First-principles data

hybrid DFT (HSE06) gives substitutional Lu on the Hf site paired with substitutional Sr on the Hf site in monoclinic hafnia (remark: the host may rearrange around Lu_Hf–Sr_Hf(+2); shallow levels aren't counted) a highest stable charge of 2 e.